Computed values

Task: estimate the ωB97M-V/C-PCM//B3LYP-D4 result for the aqueous cleavage of the Si-O bond of Si(OH)3-OSO2OH (a cluster model of SiO2 in sulfuric acid) by H3PO4 with H3O⁺ (3 additional explicit water molecules, 1 M preassociated etchant, alternative associative pathway, not the lowest path found) (remark: this method missed its lab check).
Answer: Gibbs energy barrier at 25 °C (largest rise from the reactants or any minimum reached first) 43.4 kJ/mol

Q: What does ωB97M-V/SMD//B3LYP-D4 give for the aqueous oxidation of the Si-Si bond of SiH2(OH)-SiF3 (a cluster model of silicon) by HO2⁻ (3 further explicit waters, etchant at 1 mol/L, an alternative to the lowest path found, multistep oxidation) (remark: this method missed its lab check)?
A: The Gibbs energy barrier at 25 °C (largest rise from the reactants or any minimum reached first) is 69.7 kJ/mol.

Q: What does ωB97M-V/SMD//B3LYP-D4 give for the HO2⁻-mediated cleavage of the Si-N bond of the silicon nitride cluster model Si(NH2)2(OH)-NH2 in water, the O-O bond of HO2⁻ staying intact (3 added explicit waters, c(etchant) = 1 mol/L, associative path instead of the lowest path located) (remark: this method missed its lab check; ωB97M-V's Si-N barriers are far below those from measured etch rates)?
A: The Gibbs energy barrier at 25 °C (largest rise from the reactants or any minimum reached first) is 39.0 kJ/mol.

Q: What does r2SCAN-D4/SMD//B3LYP-D4 give for Si–O bond cleavage in Si(OH)3-OH by H2O in the aqueous phase (1 further explicit water, in pure water, an alternative to the lowest path found, associative path) (remark: this method missed its lab check)?
A: The Gibbs energy barrier at 25 °C (largest rise from the reactants or any minimum reached first) is 93.6 kJ/mol.

Q: What does PBE0-D3(BJ)/SMD//B3LYP-D4 give for the aqueous cleavage of the Si-N bond of Si(NH2)3-NH2 (a cluster model of silicon nitride) by HF (no further explicit waters, etchant at 1 mol/L, associative path) (remark: this method missed its lab check; ωB97M-V's Si-N barriers are far below those from measured etch rates)?
A: The Gibbs energy barrier at 25 °C (largest rise from the reactants or any minimum reached first) is 43.5 kJ/mol and the log10 of the Eyring rate per bond in s⁻¹ (25 °C, 1 mol/L of etchant) is 5.2.

Q: What does ωB97M-V/SMD//B3LYP-D4 give for the Si-Si bond-cleavage reaction of Si(OH)3-SiH2BH3⁻ with HF2⁻ in aqueous medium (B-doped Si cluster model) (3 added explicit waters, c(etchant) = 1 mol/L, along the associative path) (remark: this method missed its lab check; continuum solvation is poor at so high a charge)?
A: The Gibbs energy barrier at 25 °C (largest rise from the reactants or any minimum reached first) is 124.8 kJ/mol, the log10 of the Eyring rate per bond in s⁻¹ (25 °C, 1 mol/L of etchant) is -9.1 and the log10 of the second-order Eyring rate constant per bond in L mol⁻¹ s⁻¹ (25 °C, dilute limit) is -9.1.

Q: What does PBE0-D3(BJ)/SMD//B3LYP-D4 give for Si–Si hydrolysis of SiH2(OH)-SiH3 (silicon cluster model, aqueous, H3PO4-assisted) (3 added explicit waters, c(etchant) = 1 mol/L, associative path instead of the lowest path located) (remark: this method missed its lab check)?
A: The Gibbs energy barrier at 25 °C (largest rise from the reactants or any minimum reached first) is 118.8 kJ/mol.

Task: estimate the r2SCAN-D4/SMD//B3LYP-D4 result for Si-H bond oxidation by HO2⁻ in water (Si cluster model Si(SiH3)3-H) (stepwise oxidation mechanism, +1 explicit H2O, 1 M etchant) (remark: this method missed its lab check; with so few waters the barrier may be far off).
Answer: Gibbs energy barrier at 25 °C (largest rise from the reactants or any minimum reached first) 33.1 kJ/mol and log10 of the Eyring rate per bond in s⁻¹ (25 °C, 1 mol/L of etchant) 7.0

Q: What does ωB97M-V/C-PCM//B3LYP-D4 give for the aqueous cleavage of the Si-H bond of Si-H at a corner of a ten-atom cage cut from silicon and capped with H, as on a (111) face (a cluster model of silicon) by NH2O⁻ (3 added explicit waters, c(etchant) = 1 mol/L, associative path instead of the lowest path located) (remark: this method missed its lab check)?
A: The Gibbs energy barrier at 25 °C (largest rise from the reactants or any minimum reached first) is 104.9 kJ/mol.

Q: What does ωB97M-V/SMD//B3LYP-D4 give for the aqueous reaction Si(NH2)(OH)2-N(SiH3)2 + H3PO4 + H3O⁺ (Si–N cleavage, silicon nitride cluster model) (with 3 extra water molecules treated explicitly, 1 mol L⁻¹ preassembled etchant, via an associative pathway) (remark: this method missed its lab check; probably overstates the barrier, as another protonated group would leave first; ωB97M-V's Si-N barriers are far below those from measured etch rates)?
A: The Gibbs energy barrier at 25 °C (largest rise from the reactants or any minimum reached first) is 47.9 kJ/mol and the log10 of the Eyring rate per bond in s⁻¹ (25 °C, 1 mol/L of preassociated etchant) is 4.4.

Task: estimate the ωB97M-V/C-PCM//B3LYP-D4 result for the aqueous oxidation of the Si-Si bond of SiH3-SiH3 (a cluster model of silicon) by HO2⁻ (4 further explicit waters, etchant at 1 mol/L, multistep oxidation) (remark: this method missed its lab check).
Answer: Gibbs energy barrier at 25 °C (largest rise from the reactants or any minimum reached first) 50.8 kJ/mol and log10 of the Eyring rate per bond in s⁻¹ (25 °C, 1 mol/L of etchant) 3.9

Task: estimate the PBE0-D3(BJ)/SMD//B3LYP-D4 result for the aqueous cleavage of the Si-O bond of Si-OH at a corner of the cube Si8O12, whose other corners bear H (a cluster model of SiO2) by OH⁻ (3 added explicit waters, c(etchant) = 1 mol/L, along the associative path) (remark: this method missed its lab check).
Answer: Gibbs energy barrier at 25 °C (largest rise from the reactants or any minimum reached first) 68.9 kJ/mol and log10 of the Eyring rate per bond in s⁻¹ (25 °C, 1 mol/L of etchant) 0.7

Task: estimate the ωB97M-V/C-PCM//B3LYP-D4 result for the aqueous oxidation of the Si-Ge bond of SiH(GeH3)(OH)-GeH3 (a cluster model of SiGe) by H2SO5 (3 further explicit waters, etchant at 1 mol/L, its parts already together, multistep oxidation) (remark: this method missed its lab check; probably too high, as this functional overestimates saddles with a long O-O bond; ωB97M-V's barriers for Ge and SiGe are far above those from measured etch rates).
Answer: Gibbs energy barrier at 25 °C (largest rise from the reactants or any minimum reached first) 103.8 kJ/mol and log10 of the Eyring rate per bond in s⁻¹ (25 °C, 1 mol/L of preassociated etchant) -5.4

Task: estimate the r2SCAN-D4/SMD//B3LYP-D4 result for the aqueous oxidation of the Si-Si bond of SiF2-Si on an edge of a ten-atom cage cut from silicon and capped with H, as on a (100) face (a cluster model of silicon) by peracetic acid with HF (3 further explicit waters, etchant at 1 mol/L, its parts already together, multistep oxidation) (remark: this method missed its lab check).
Answer: Gibbs energy barrier at 25 °C (largest rise from the reactants or any minimum reached first) 36.1 kJ/mol and log10 of the Eyring rate per bond in s⁻¹ (25 °C, 1 mol/L of preassociated etchant) 6.5

Q: What does ωB97M-V/C-PCM//B3LYP-D4 give for the aqueous cleavage of the Sn-O bond of Sn(OH)3-OSn(OH)3 (a cluster model of SnO2) by H3PO4 (1 further explicit water, etchant at 1 mol/L, a path on which the metal first binds the new group) (remark: this method missed its lab check; rough, as its top isn't a saddle; the metal has fewer neighbors than in many solids, so may react far more easily than its film; the metal may hold too few waters; ωB97M-V's barriers on metals are below measured ones; forms with a further bridge, which can be much lower, were left out)?
A: The Gibbs energy barrier at 25 °C (largest rise from the reactants or any minimum reached first, even off the path) is 71.0 kJ/mol and the log10 of the Eyring rate per bond in s⁻¹ (25 °C, 1 mol/L of etchant) is 0.4.

Task: estimate the PBE0-D3(BJ)/SMD//B3LYP-D4 result for the aqueous cleavage of the Zr-O bond of Zr(OH)3-OSi(OH)3 (a cluster model of a silicate of Zr) by H2O2 (keeping its O-O bond) (3 further explicit waters, etchant at 1 mol/L, a path on which the metal first binds the new group) (remark: this method missed its lab check; the metal has fewer neighbors than in many solids, so may react far more easily than its film; the metal may hold too few waters; ωB97M-V's barriers on metals are below measured ones; forms with a further bridge, which can be much lower, were left out).
Answer: Gibbs energy barrier at 25 °C (largest rise from the reactants or any minimum reached first) 46.5 kJ/mol and log10 of the Eyring rate per bond in s⁻¹ (25 °C, 1 mol/L of etchant) 4.6